Simulation summary

Compound & Space group & Case & Functional & Remark & Result & experiment \\
\hline
tetragonal RbNa$_2$Y$_3$Hg$_6$ & P4/nmm & - & r²SCAN+rVV10 & - & formation energy from the elements -0.40 eV atom⁻¹ & - \\
hexagonal MoSi$_2$N$_4$ & P6$_3$/mmc & - & DFT-r2SCAN & - & formation energy from the elements -1.10 eV atom⁻¹ & - \\
Ti3TaN4 & R-3m & - & DFT-r2SCAN & - & density ρ 8.08 g/cm3; energy relative to competing phases 91 meV atom⁻¹; cohesive energy (E$_{coh}$) 6.85 eV atom⁻¹; density of states at the Fermi energy 0.42 per eV per atom & - \\
TiZnAl2 & P4/mmm & - & DFT-r2SCAN & - & G 90 GPa; Young's modulus 214 GPa & - \\
monoclinic Y$_2$V$_2$Si$_3$O$_{12}$ & C2/c & - & r²SCAN+U+rVV10 & - & G 43 GPa; Young's modulus 117 GPa & - \\
Na8Ag3Cd & P422 & - & r²SCAN+rVV10 & - & V/N 26.9 Å³/atom & - \\
CsIr4Al3Ge & P4/nmm & - & r²SCAN+rVV10 & - & formation energy from the elements -0.72 eV atom⁻¹ & - \\
monoclinic LiCuZnGeS$_4$ & Pc & - & DFT-HSE06 & - & V/N 19.6 Å³/atom & - \\
Ta3Co20B6 & Fm-3m & - & DFT-r2SCAN & - & bulk modulus B 262 GPa & - \\
trigonal Zr$_4$Fe$_6$AlSi & P$\bar{3}$m1 & - & DFT-r2SCAN & - & bulk modulus B 138 GPa & - \\
monoclinic Cs$_2$ZrSnTe$_4$ & P2/m & - & r²SCAN+rVV10 & - & V/N 37.6 Å³/atom & - \\
orthorhombic NiCu$_{44}$Ge$_5$ & Pmm2 & - & DFT-PBEsol & - & formation energy from the elements 0.01 eV atom⁻¹ & - \\
MnP-type rhodium monoarsenide & - & - & r²SCAN+rVV10 & - & formation energy from the elements -0.54 eV atom⁻¹ & - \\
monoclinic NiTi$_2$S$_4$ & C2/m & (103) slab & DFT-r2SCAN & on (103), nearest to Ni & dissociative adsorption barrier of gas-phase H$_2$ (r2SCAN) 0.57 eV; r²SCAN barrier height ΔE‡ for dissociating adsorbed H$_2$ 0.63 eV; transition-state energy E$_{TS}$ for dissociative adsorption of H$_2$ (r²SCAN) 0.57 eV; E$_{FS}$(H$_2$ dissociation, adjacent fragments, r²SCAN) 0.53 eV & - \\
rhombohedral WCo$_3$Ge$_4$ & R3 & - & DFT-r2SCAN & - & calculated bandgap energy 0.00 eV & - \\
monoclinic Sr$_{23}$HgSi$_8$O$_{40}$ & P2 & - & DD-RSH-CAM with spin-orbit coupling & - & calculated bandgap energy 5.99 eV & - \\
CdSiP2 & Pna21 & - & DFT-HSE06 & - & calculated bandgap energy 2.31 eV & CdSiP2 (chalcopyrite, I-42d): band gap = 2.2 eV (0 K) \\
ferroelectric monobasic potassium phosphate & - & - & DFT-r2SCAN & - & density ρ 2.33 g/cm3; energy relative to competing phases -23 meV atom⁻¹; cohesive energy (E$_{coh}$) 4.50 eV atom⁻¹ & KH2PO4 (I-42d): density = 2.34 g/cm³ (single crystal) \\
orthorhombic K$_3$TaO$_4$ & Pnma & - & DFT-r2SCAN & - & density ρ 4.19 g/cm3; energy relative to competing phases 14 meV atom⁻¹; cohesive energy (E$_{coh}$) 5.18 eV atom⁻¹ & - \\
orthorhombic YFeNi$_4$ & Cmmm & point defect H$_{\mathrm{i}}$ & DFT-r2SCAN & - & M$_{tot}$(host cell + one H atom) − M$_{tot}$(host cell) 0.04 μB; net moment loss −ΔM on addition of one H atom -0.04 μB & - \\
tetragonal Ca$_5$Si$_3$ & I4/mcm & - & DFT-r2SCAN & - & bulk modulus B 43 GPa & - \\
hexagonal CuScHf$_2$N$_4$ & P6$_3$/mmc & - & DFT-HSE06 & - & calculated bandgap energy 1.90 eV & - \\
HfZr3Fe4Ge2Si2 & Pmm2 & (010) surface & DFT-r2SCAN & - & specific surface energy 1.91 J/m^2 & - \\
trigonal Zr$_{30}$In$_5$BBi$_{18}$ & P$\bar{3}$1m & (10$\bar{1}$0) slab & DFT-r2SCAN & - & specific surface energy 0.96 J/m^2 & - \\
orthorhombic ordered Ge$_{0.875}$Si$_{0.125}$O$_2$ & Cmmm & - & r²SCAN+rVV10 & - & V/N 9.1 Å³/atom & - \\
monoclinic Na$_2$USiO$_6$ & P2$_1$/m & - & DFT-r2SCAN & - & density ρ 4.78 g/cm3; energy relative to competing phases 39 meV atom⁻¹; cohesive energy (E$_{coh}$) 5.79 eV atom⁻¹ & Na2USiO6 (I41/acd): density = 4.85 g/cm³ (single crystal) \\
monoclinic NaCaHO & Pm & - & r²SCAN+rVV10 & - & hole self-trapping energy 0.83 eV; hole polaron level depth (ε$_{pol}$ − E$_{VBM}$) 1.86 eV & - \\
Cs2RbAl2AsSe3 & P212121 & - & r²SCAN+rVV10 & - & V/N 33.4 Å³/atom & - \\
KGaGe & P4/nmm & - & r²SCAN+rVV10 & - & V/N 25.1 Å³/atom & - \\
tetragonal Sr$_2$CaZnGaAsO$_4$ & P4/nmm & gap: HSE06, wavelength: 589, thickness: 500 & DFT-r2SCAN & - & calculated Kane energy at the minimum direct band gap 0.62 eV & - \\
triclinic Zn$_{16}$ReP$_7$N$_{24}$ & P1 & - & r²SCANh & - & V/N 10.7 Å³/atom & - \\
tetragonal AgCuZnGeSe$_4$ & I$\bar{4}$ & - & DFT-HSE06 & - & V/N 23.6 Å³/atom & - \\